Q: What does r²SCAN give for a (100) slab of strontium titanium oxide SrTiO3 (No. 99) (TiO2 termination above SrO, from the bulk band edges)?
A: The electron affinity is 4.2 eV.
When SrTiO3 (Pm-3m) is measured, the electron affinity is 3.9 eV.

Task: estimate the r2SCAN+rVV10 with HSE06 band edges result for F replacing Te in Cu2In2Te3S (No. 5) (site 2a at 0 0.76 0, in the growth that favours it most).
Answer: formation energy with Fermi level at valence band top (charge +1) 0.92 eV and formation energy with Fermi level at valence band top (charge -1) 2.30 eV

Task: estimate the r2SCAN with HSE06 band edges result for a Hg-site vacancy in mercury lead phosphide HgPbP14 (No. 62) (remark: further charges may be stable).
Answer: emission width at 300 K (electron capture at charge 0) 0.40 eV

Q: What does r²SCAN give for the (101) surface of CuTaS3 (Pnma) (ending in Cu over S)?
A: The surface energy is 0.3 J/m2.

Task: estimate the r²SCAN result for a random solid solution of Sc0.25Gd1.75O3 (No. 206).
Answer: mean sizes of spin moments in atomic spheres (Gd) 6.84 μB

Q: What does r2SCAN with HSE06 band edges give for N replacing Si in MgSi2B12 (No. 62) (site 4c at 0.08 0.25 0.87)?
A: The emission width at 300 K (hole capture at charge 0) is 0.44 eV.

Q: What does r2SCAN with HSE06 band edges give for an interstitial H atom in aluminum germanide Al6Ge5 (No. 167) (in the growth that favours it most)?
A: The formation energy with Fermi level at valence band top (charge +1) is 0.98 eV and the formation energy with Fermi level at valence band top (charge -1) is 2.10 eV.

Q: What does r2SCAN+rVV10 give for the (011) surface of Rb2C6O4Br2·2H2O (P21/c) (ending in H over Rb, from the bulk band edges)?
A: The ionization energy is 4.5 eV.

Task: estimate the r2SCAN with HSE06 band edges result for W replacing Ta in magnesium tantalum nitride Mg2TaN3 (No. 12) (remark: further charges may be stable).
Answer: unpaired electrons (charge +1) 0.00 and unpaired electrons (charge 0) 1

Q: What does r2SCAN+U give for a random solid solution of CaNi0.5Fe0.5Si2O6 (No. 15)?
A: The mean sizes of spin moments in atomic spheres (Fe) is 3.45 μB and the mean sizes of spin moments in atomic spheres (Ni) is 1.73 μB.

Q: What does r²SCAN give for Bi in dilute solid solution in rutile IrO2 (remark: it replaces Ir; with a chemical potential of -0.65 eV for the replaced atom)?
A: The heat of solution from its element is 0.23 eV.

Q: What does r²SCAN give for a (150) slab of Bi2OS2 (No. 36) (a half-occupied layer of O2S2 termination above Bi)?
A: The calculated gap at face is 1.72 eV.

Q: What does r2SCAN with HSE06 band edges give for F on O's site in BaY2O4 (Pnma) (site 4c at 0.38 0.25 0.52)?
A: The transition level above valence band (+1/0) is 4.81 eV and the transition level below conduction band (+1/0) is 0.03 eV.

Task: estimate the HSE result for Ge on Al's site next to Zr on Al's site in α-Al2O3 (R-3c) (remark: some electrons of Ge_Al–Zr_Al(-4) may be the host's own; Ge_Al–Zr_Al(-4) may not be converged; the host may rearrange around Ge_Al–Zr_Al(-4)).
Answer: net spin moment (charge -4) 0 μB

Task: estimate the HSE result for the (001) surface of PN2H (P212121) (ending in N over H, from the bulk band edges).
Answer: electron affinity 2.0 eV

Q: What does HSE give for a (001) slab of hafnium vanadium oxide HfVO4 (No. 12) (O termination above O and HfV, from the bulk band edges)?
A: The electron affinity is 4.6 eV.